Simulation summary

Crystal; Symmetry; Theory; Remark; Mixing energy relative to CsLaTe2 and CsLaS2 in the R3m structure [meV atom⁻¹]
Cs3La3TeS5; Cm; r²SCAN+D3(BJ)-ATM; doubtful: it includes the strain energy of another functional's geometry; 15.71